1. amorphous InGaZnO4 of low density (5.53 g/cm³), Zn atom (neighbours O at 2.04, 2.12, 2.24 and 2.25 Å; H at 1.64 Å; nearest metal Ga at 2.92 Å; 1.64 Å from the defect) at interstitial H (charge -1; as H on metal; nearest metals Zn at 1.6 Å, Ga at 2.0 Å, Zn at 3.0 Å, Zn at 3.1 Å and In at 3.2 Å): r2SCAN ΔSCF (remark: not checked against measurements; a learned potential made the glass; usually not the lowest form at this charge; without the cell's charged background, about 0.2 eV higher per unit of positive charge) Zn 2p core-level shift (CLS) from the mean Zn binding energy in the pristine film 0.09 eV